DFT results

## rhombohedral Zr5Mg2C3N3 in R3m, rhombohedral
r²SCAN results
ΔE_f: -1.25 eV atom⁻¹

## hexagonal SnIrLa in P-62m, hexagonal
GGA-PBE results
net spin moment: 0.00 μB/atom

## trigonal Al2Cs4O5 in P-3m1, trigonal
r²SCAN results
net spin moment: 0.00 μB/atom

## cubic HgPt2 in Fd-3m, cubic
GGA-PBE results
calculated energy band gap: 0.00 eV